- clean (111) facet of Cu, reaction Ru(tmm)(CO)3 → Ru(tmm)(CO)2* + CO* (Ru(tmm)(CO)3 = tricarbonyl(trimethylenemethane)ruthenium) at a full inhibitor layer of (dimethylamino)dimethyl(octyl)silane (bound by SiMe2(nOct)(NMe2) → SiC12H28N* + ½ H2; 1.3 per nm²), less one molecule per cell,, A = 1.48 nm² per cell: optB88-vdW//r2SCAN+rVV10 (remark: not checked against measurements) transition-state energy (relative to the separated reactants) -0.22 eV, activation barrier (from the adsorbed state) 0.49 eV, shift of the transition-state energy by the inhibitor (inhibited less uninhibited surface, each at its best site) -0.18 eV, reaction energy (from the separated reactants to the adsorbed products) -1.24 eV
- bare TaN(100), cubic phase, distorted, reaction Ru(dmbd)(CO)3 → C9H9O3Ru* + H* (by C-H scission, with the H going to the surface's N; Ru(dmbd)(CO)3 = tricarbonyl(2,3-dimethylbutadiene)ruthenium), A = 1.54 nm² per cell: optB88-vdW//r2SCAN+rVV10 (remark: r2SCAN+rVV10 missed its lab check on barriers; a structure isn't fully relaxed; its electronic state is in doubt; the ideal slab's distortion is peculiar to this cell) transition-state energy (relative to the separated reactants) -1.14 eV
- bare TiN(100) surface, reaction Mo(CO)6 → Mo(CO)5* + CO* at a full inhibitor layer of thiophene (bound by thiophene → C4H3S* + ½ H2; 3.9 per nm²), less one molecule per cell,, A = 1.78 nm² per cell: optB88-vdW//r2SCAN+rVV10 (remark: not checked against measurements; the inhibitors move aside, over an unknown barrier) transition-state energy (relative to the separated reactants) -0.10 eV, activation barrier (from the adsorbed state) 1.04 eV, shift of the transition-state energy by the inhibitor (inhibited less uninhibited surface, each at its best site) 0.72 eV
- Si(100)(2×1) saturated with one NH2/H pair per dimer (all NH2 on one side of the row), reaction N-H* + MoO2Cl2 → N-MoO2Cl* + HCl at a full inhibitor layer of butanethiol (bound by BuSH + NH2* → C4H9S* + NH3; 3.4 per nm²), less one molecule per cell,, A = 1.18 nm² per cell: r2SCAN+rVV10 (remark: not checked against measurements; an unconfirmed saddle) transition-state energy (relative to the separated reactants) 0.19 eV, activation barrier (from the adsorbed state) 1.36 eV, shift of the transition-state energy by the inhibitor (inhibited less uninhibited surface, each at its best site) 0.87 eV
- clean (0001) facet of Ru, reaction [C2H5S]* + Ru(tmm)(CO)3 → [C2H5S]Ru(tmm)(CO)2* + CO (Ru(tmm)(CO)3 = tricarbonyl(trimethylenemethane)ruthenium) at a full inhibitor layer of diethyl sulfide (bound by Et2S → C2H5S* + C2H5*; 2.5 per nm²), A = 1.57 nm² per cell: r2SCAN+rVV10 (remark: not checked against measurements; an unconfirmed saddle) transition-state energy (relative to the separated reactants) 0.42 eV, activation barrier (from the adsorbed state) 1.10 eV
- a-SiO2 slab with 4.1 surface OH per nm², reaction O-[C3H9Si]* + SiH2I2 → O-SiH2I* + [C3H9Si]I at a full inhibitor layer of (dimethylamino)trimethylsilane (bound by SiMe3(NMe2) + H* → SiC3H9* + C2H7N; 2.8 per nm²), less one molecule per cell,, A = 1.45 nm² per cell: rev-vdW-DF2//r2SCAN+rVV10 (remark: not checked against measurements; one patch of a glass that a learned potential made; the slab has a lower form) transition-state energy (relative to the separated reactants) 1.81 eV, activation barrier (from the adsorbed state) 2.29 eV, reaction energy (from the separated reactants to the adsorbed products) -0.06 eV, reaction energy (from the separated reactants to the separated products) 0.14 eV
- a-HfO2 slab with 6.7 surface OH per nm², reaction [C3H4F3S]* + Hf(NMe2)4 → NMe2* + [C3H4F3S]Hf(NMe2)3 (Hf(NMe2)4 = tetrakis(dimethylamido)hafnium) at a full inhibitor layer of CF3C2H4SH (bound by CF3C2H4SH + OH* → C3H4SF3* + H2O; 3.3 per nm²), A = 1.19 nm² per cell: r2SCAN+rVV10 (remark: not checked against measurements; from a constrained structure, not a true saddle; one patch of a glass that a learned potential made) transition-state energy (relative to the separated reactants) 0.64 eV, activation barrier (from the adsorbed state) 1.44 eV
- clean (110) facet of Mo, reaction Al(iBu)3 → C12H26Al* + H* (by C-H scission; Al(iBu)3 = triisobutylaluminium) at a full inhibitor layer of aniline (bound by aniline → C6H6N* + ½ H2; 2.6 per nm²), A = 1.54 nm² per cell: optB88-vdW//r2SCAN+rVV10 (remark: not checked against measurements; from a constrained structure, not a true saddle) transition-state energy (relative to the separated reactants) 2.06 eV, activation barrier (from the adsorbed state) 3.38 eV, shift of the transition-state energy by the inhibitor (inhibited less uninhibited surface, each at its best site) 4.12 eV
- amorphous WO3 with 4.1 OH per nm² (a model of tungsten's native oxide), reaction O-[C5H13O2Si]* + HfCl4 → O-HfCl3* + [C5H13O2Si]Cl at a full inhibitor layer of trimethoxy(propyl)silane (bound by Si(nPr)(OMe)3 + H* → SiC5H13O2* + CH4O; 2.0 per nm²), less one molecule per cell,, 1.46 nm² cell: rev-vdW-DF2//r2SCAN+rVV10 (remark: not checked against measurements; a higher saddle may lie on the way; an unconfirmed saddle; one patch of a glass that a learned potential made) transition-state energy (relative to the separated reactants) 1.16 eV, activation barrier (from the adsorbed state) 2.46 eV
- amorphous Si3N4 surface with 4.3 NH2 nm⁻² and 4.3 NH nm⁻², reaction [C8H17O3P]H* + HfCp(NMe2)3 → [C8H17O3P]Hf(C5H5)(NMe2)2* + HNMe2 (HfCp(NMe2)3 = (cyclopentadienyl)tris(dimethylamido)hafnium) at a full inhibitor layer of octylphosphonic acid (bound by OctPO3H2 + NH2* → PC8H18O3* + NH3; 4.3 per nm²), A = 1.16 nm² per cell: HSE06-D3(BJ)//r2SCAN+rVV10 (remark: not checked against measurements; from a constrained structure, not a true saddle; its edge-sharing tetrahedra may be unusually reactive; one patch of a glass that a learned potential made; the slab has a lower form) transition-state energy (relative to the separated reactants) 5.30 eV, activation barrier (from the adsorbed state) 5.92 eV
- bare NiAl(110) surface, reaction Ru(EtCp)2 → C14H17Ru* + H* (by C-H scission; Ru(EtCp)2 = bis(ethylcyclopentadienyl)ruthenium) at a full inhibitor layer of aniline (bound by aniline → C6H6N* + ½ H2; 4.3 per nm²), A = 0.92 nm² per cell: rev-vdW-DF2//r2SCAN+rVV10 (remark: not checked against measurements; from a constrained structure, not a true saddle) transition-state energy (relative to the separated reactants) 3.32 eV, activation barrier (from the adsorbed state) 4.01 eV, shift of the transition-state energy by the inhibitor (inhibited less uninhibited surface, each at its best site) 3.30 eV
- clean (110) facet of W, reaction Hf(OtBu)4 → Hf(OtBu)3* + OtBu* (Hf(OtBu)4 = tetrakis(tert-butoxo)hafnium) at a full inhibitor layer of butanethiol (bound by BuSH → C4H9S* + ½ H2; 6.1 per nm²), less one molecule per cell,, A = 1.48 nm² per cell: r2SCAN+rVV10 (remark: not checked against measurements; a surface atom is drawn up, over an unknown barrier; from a constrained structure, not a true saddle; the reference layer relaxed to a lower form) transition-state energy (relative to the separated reactants) 5.60 eV, activation barrier (from the adsorbed state) 6.54 eV, shift of the transition-state energy by the inhibitor (inhibited less uninhibited surface, each at its best site) 8.51 eV
- hydroxylated hexagonal La2O3(0001) (10.0 OH/nm²), reaction Ru(tmm)(CO)3 → RuC7H6O3* (in which the surface's O-H bond parts; Ru(tmm)(CO)3 = tricarbonyl(trimethylenemethane)ruthenium) at a full inhibitor layer of butanethiol (bound by BuSH + OH* → C4H9S* + H2O; 5.8 per nm²), A = 1.20 nm² per cell: r2SCAN+rVV10 (remark: not checked against measurements; from a constrained structure, not a true saddle; the slab has a lower form; the surface has many forms, and lower ones may exist) transition-state energy (relative to the separated reactants) 5.21 eV, activation barrier (from the adsorbed state) 5.59 eV, shift of the transition-state energy by the inhibitor (inhibited less uninhibited surface, each at its best site) 5.40 eV
- a-MoO3 surface (4.1 OH nm⁻²) representing the native oxide of molybdenum, reaction O-H* + HfCl4 → O-HfCl3* + HCl at a full inhibitor layer of ethanol (bound by EtOH + OH* → C2H5O* + H2O; 3.4 per nm²), less one molecule per cell,, A = 1.46 nm² per cell: optB88-vdW//r2SCAN+rVV10 (remark: not checked against measurements; from a constrained structure, not a true saddle; one patch of a glass that a learned potential made; the products lie above the transition state) transition-state energy (relative to the separated reactants) -0.75 eV, shift of the transition-state energy by the inhibitor (inhibited less uninhibited surface, each at its best site) -0.09 eV
- a-Al2O3 slab with 7.2 surface OH per nm², reaction O-H* + MoO2Cl2 → O-MoO2Cl* + HCl at a full inhibitor layer of butylsilane (bound by SiH3(nBu) + H* → SiC4H11* + H2; 2.7 per nm²), A = 1.11 nm² per cell: r2SCAN+rVV10 (remark: not checked against measurements; one patch of a glass that a learned potential made; the slab has a lower form) transition-state energy (relative to the separated reactants) -0.39 eV, activation barrier (from the adsorbed state) 0.36 eV, reaction energy (from the separated reactants to the adsorbed products) -0.74 eV, reaction energy (from the separated reactants to the separated products) -0.28 eV
- Co(0001), with a full layer of H in fcc hollows, reaction MoCl5 → MoCl4* + Cl*, 0.84 nm² cell: r2SCAN+rVV10 (remark: this method missed its lab check on barriers; the saddle may be that of another motion) transition-state energy (relative to the separated reactants) -0.20 eV